Computed values

compound, system, functional, remark, lower limit of log10(uptake rate on Cu(111) / uptake rate on hydroxylated Si3N4) at 150 °C, lower limit of log10(uptake rate on Cu(111) / uptake rate on hydroxylated Si3N4) at 250 °C, lower limit of log10(uptake rate on Cu(111) / uptake rate on hydroxylated Si3N4) at 350 °C, upper bound on log10 of the Cu(111):hydroxylated Si3N4 uptake-rate ratio at 150 °C, upper bound on log10 of the Cu(111):hydroxylated Si3N4 uptake-rate ratio at 250 °C, upper bound on log10 of the Cu(111):hydroxylated Si3N4 uptake-rate ratio at 350 °C
clean Cu(111) versus β-Si3N4(0001) with surface densities of 6.0 nm⁻² OH and 6.0 nm⁻² NH, "initial uptake of HfCl4 after the inhibitor (dimethylamino)trimethylsilane (100 Pa; a full layer wherever it stays), precursor at 10 Pa", transition-state theory on rev-vdW-DF2//r2SCAN+rVV10 (no better than guessing on published processes), "this method missed its lab check on sticking probabilities; first steps on ideal surfaces, not a film's selectivity; the limits are for a further step that takes 1 s or no time; the slab has a lower form; this approach missed its lab check on selectivity; uptake on hydroxylated Si3N4 is rough", 9.8, 5.9, 3.1, 18.6, 16.0, 14.1